{"compound": "zinc silicon nitride (ZnSiN2)", "space_group": "No. 166", "method": "DFT-LDA", "B0 [GPa]": 265}
{"compound": "Ca2Sn2AsP", "space_group": "No. 99", "method": "GGA-PBEsol", "B0 [GPa]": 48}
{"compound": "Pt2Co3", "space_group": "R-3m", "method": "GGA-PBEsol", "B0 [GPa]": 252}
{"compound": "SrYScTe4", "space_group": "No. 10", "method": "SevenNet-0 (machine-learned potential)", "B0 [GPa]": 30}
{"compound": "MgAu2Al", "space_group": "P4/mmm", "method": "r²SCAN", "B0 [GPa]": 117}
{"compound": "NaPt2S3", "space_group": "R-3m", "method": "GGA-PBEsol", "B0 [GPa]": 40}
{"compound": "InGa5Sb5As", "space_group": "No. 156", "method": "GGA-PBEsol", "B0 [GPa]": 51}
{"compound": "Hf3VPt4", "space_group": "No. 107", "method": "PET-OMAD-S (machine-learned potential)", "B0 [GPa]": 167}
{"compound": "CaMg2S3", "space_group": "No. 71", "method": "PET-MAD-S 1.6 (machine-learned potential)", "B0 [GPa]": 71}
{"compound": "Hg6S2SeTe3", "space_group": "No. 156", "method": "PET-OMat-S (machine-learned potential)", "B0 [GPa]": 38}
{"compound": "Ca4Si2Se7S", "space_group": "No. 6", "method": "GGA-PBEsol", "B0 [GPa]": 38}
{"compound": "HfV4W", "space_group": "No. 216", "method": "MACE-MPA-0 (machine-learned potential)", "B0 [GPa]": 205}
{"compound": "yttrium platinum borocarbide (YPt2B2C)", "space_group": "No. 139", "method": "GGA-PBEsol", "B0 [GPa]": 222}
{"compound": "zinc-blende gallium phosphide", "space_group": "No. 216", "method": "AFQMC", "B0 [GPa]": 91, "measured": "bulk modulus 89 GPa (cubic)"}
{"compound": "WGeSi", "space_group": "Fdd2", "method": "PET-OMAD-S (machine-learned potential)", "B0 [GPa]": 201}
{"compound": "BeCd2STe2", "space_group": "Cm", "method": "PET-OMAD-S (machine-learned potential)", "B0 [GPa]": 51}
{"compound": "TiAg2In", "space_group": "No. 216", "method": "PET-OMAD-S (machine-learned potential)", "B0 [GPa]": 106}
{"compound": "KLiAgVTe4", "space_group": "I-4", "method": "PET-MAD-S 1.6+D3(BJ) (machine-learned potential)", "B0 [GPa]": 24}
{"compound": "LiAlC2O6", "space_group": "R-3", "method": "PET-OMat-S (machine-learned potential)", "B0 [GPa]": 76}
{"compound": "NaGeSb", "space_group": "No. 160", "method": "PET-OMat-S (machine-learned potential)", "B0 [GPa]": 27}
{"compound": "BeZn4S4Se", "space_group": "R3m", "method": "PET-OMAD-S+D3(BJ) (machine-learned potential)", "B0 [GPa]": 81}
{"compound": "Mg3Sn2Se5", "space_group": "No. 166", "method": "MACE-MPA-0 (machine-learned potential)", "B0 [GPa]": 55}
{"compound": "CdHgZn3Se5", "space_group": "No. 44", "method": "GGA-PBEsol", "B0 [GPa]": 59}
{"compound": "NbCr3", "space_group": "No. 71", "method": "GGA-PBEsol", "B0 [GPa]": 242}